DFT results

| compound | symmetry | functional | color coordinate L* | CIELAB red-green coordinate a* | CIELAB yellow-blue coordinate b* | C* value in CIELAB color space |
|---|---|---|---|---|---|---|
| cubic CuZr2S4 | Fd-3m | DFT (r2SCAN) | 68 | -7 | 11 | 13 |
| cubic Rh2GaAl | Fm-3m | DFT (r2SCAN) | 71 | 3 | -3 | 4 |
| tetragonal BaAg2Zn4 | I4/mmm | DFT (r2SCAN) | 82 | -1 | -5 | 5 |
| rhombohedral YZrAs2 | R-3m | DFT (r2SCAN) | 66 | -2 | -3 | 4 |
| rhombohedral Rb4Au7Sn2 | R-3m | DFT (r2SCAN) | 68 | -2 | -12 | 12 |
| monoclinic V2Ni3Pt4 | C2/m | DFT (r2SCAN) | 89 | -1 | 2 | 2 |
| tetragonal Ru2ZrGa | P4/mmm | DFT (r2SCAN) | 73 | -3 | -3 | 4 |
| LaCu2In2 | C2/m | DFT (r2SCAN) | 80 | -2 | 7 | 7 |
| orthorhombic Sc2Mg3Ni2 | Cmmm | DFT (r2SCAN) | 84 | -1 | 3 | 3 |
| Ca2Pd2GaAl | Ibam | DFT (r2SCAN) | 87 | 0.00 | 11 | 11 |
| hexagonal HfVB4 | P6/mmm | DFT (r2SCAN) | 75 | 3 | 3 | 5 |
| trigonal Ta2CTeS | P3m1 | r2SCAN+rVV10 | 74 | -8 | 14 | 16 |
| orthorhombic Sc5ZrGa6 | Cmmm | DFT (r2SCAN) | 81 | 0.00 | 3 | 3 |
| cubic Dy3Se4 | I-43d | DFT (r2SCAN) | 52 | 6 | -10 | 12 |
| monoclinic Mg4Ag2In5 | P2/m | DFT (r2SCAN) | 93 | 0.00 | 1 | 2 |
| MgAu3 | P63/mmc | DFT (r2SCAN) | 91 | -2 | 19 | 19 |